Computed values

compound  space group  system  method  remark  result
IrNi5Cu2Al8  Cmmm, orthorhombic  -  GGA-PBE  -  mean density of states in a window of roughly ±0.4 eV centred on EF 0.363 states/eV per atom
L12 Pt3Mn  -  without spin polarization  DFT-LDA  -  mean density of states in a window of roughly ±0.4 eV centred on EF 1.816 states/eV per atom; total energy relative to the ferromagnetically initialized calculation 971.5 meV per Mn atom
spinel HgCr2S4  -  -  revTPSS  doubtful  mean density of states in a window of roughly ±0.4 eV centred on EF 0.035 states/eV per atom; spin polarisation of the electronic states near the Fermi level 42.53 %
NbVWS8  Cm, monoclinic  pressure: 3 GPa  r2SCAN meta-GGA  -  mean density of states in a window of roughly ±0.4 eV centred on EF 0.271 states/eV per atom
Si2CGe  Cm, monoclinic  (010) plane strained biaxially by +2.4%  GGA-PBE  -  mean density of states in a window of roughly ±0.4 eV centred on EF 0.230 states/eV per atom
Ta2Nb2MoRuN6  P-6, hexagonal  -  TPSS  -  mean density of states in a window of roughly ±0.4 eV centred on EF 0.592 states/eV per atom
Nb2CN  R-3m, rhombohedral  -  LAK  -  mean density of states in a window of roughly ±0.4 eV centred on EF 0.289 states/eV per atom
NbTi3O8  C2/m  +2.4% biaxial strain in the (001) plane  GGA-PBE  doubtful: the average over energy may be far from the value at the Fermi level itself, and can even change the other way  mean density of states in a window of roughly ±0.4 eV centred on EF 0.363 states/eV per atom; spin polarisation of the electronic states near the Fermi level 37.49 %
ordered Hf0.25Zr0.375Ti0.375Si  Pmm2, orthorhombic  pressure: 9 GPa  optB88-vdW  doubtful: the cell's symmetry or starting geometry may have kept it from a lower structure  mean density of states in a window of roughly ±0.4 eV centred on EF 0.510 states/eV per atom
VMo3Te2S6  Pm, monoclinic  +0.8% uniaxial strain parallel to [100]  r2SCAN meta-GGA  -  mean density of states in a window of roughly ±0.4 eV centred on EF 0.348 states/eV per atom
Pb2CGe  P3m1, trigonal  -  optB88-vdW  -  mean density of states in a window of roughly ±0.4 eV centred on EF 0.317 states/eV per atom
simple cubic Bi  -  -  GGA-PBE  doubtful  mean density of states in a window of roughly ±0.4 eV centred on EF 0.638 states/eV per atom; total-energy difference E − E_R-3m 53.04 meV/atom